barium pernitride (I4/mmm); r2SCAN+rVV10; theoretical density 4.99 g/cm^3; DOS(EF) 0.117 per eV per atom
Hf2Pt6B (Fm-3m); DFT (r2SCAN); theoretical density 18.26 g/cm^3; formation energy with respect to competing phases 232 meV per atom; cohesion energy 6.68 eV atom⁻¹; DOS(EF) 0.94 per eV per atom
PtBr2F2 (Cmmm); rev-vdW-DF2; theoretical density 6.80 g/cm^3; formation energy with respect to competing phases -41 meV per atom
In2GeTe6 (C2/c); r2SCAN+rVV10; theoretical density 5.23 g/cm^3; formation energy with respect to competing phases 119 meV per atom; cohesion energy 2.86 eV atom⁻¹
LaEu2 (R-3m); r2SCAN+rVV10; theoretical density 6.20 g/cm^3; formation energy with respect to competing phases -2 meV per atom; cohesion energy 3.01 eV atom⁻¹; DOS(EF) 1.40 per eV per atom
Ca3N2 (C2/m); DFT (r2SCAN); theoretical density 2.93 g/cm^3; formation energy with respect to competing phases 90 meV per atom; cohesion energy 4.03 eV atom⁻¹ [experiment: Ca3N2 (cubic, Ia-3): density 2.67 g/cm³ (298 K)]
CaBeO2 (I-42d); DFT (r2SCAN); theoretical density 3.33 g/cm^3; formation energy with respect to competing phases 187 meV per atom; cohesion energy 5.80 eV atom⁻¹
Sc2Al2S2F7 (I4/mmm); SCAN; theoretical density 3.12 g/cm^3; DOS(EF) 0.16 per eV per atom
LiCuO2 (C2/c); r2SCAN+U; theoretical density 4.67 g/cm^3; formation energy with respect to competing phases 28 meV per atom
Pt3Si (Immm); DFT (r2SCAN); theoretical density 15.86 g/cm^3; formation energy with respect to competing phases 44 meV per atom; cohesion energy 5.97 eV atom⁻¹; DOS(EF) 0.40 per eV per atom [experiment: Pt3Si (α, low-temperature, GePt3 type, C2/m): density 17.56 g/cm³]
BaBeH2F2 (Pnma); DFT (r2SCAN); theoretical density 3.87 g/cm^3; formation energy with respect to competing phases 38 meV per atom; cohesion energy 4.23 eV atom⁻¹
La4MgSb5 (I4/m); DFT (r2SCAN); theoretical density 5.78 g/cm^3; formation energy with respect to competing phases 135 meV per atom; cohesion energy 4.19 eV atom⁻¹; DOS(EF) 0.66 per eV per atom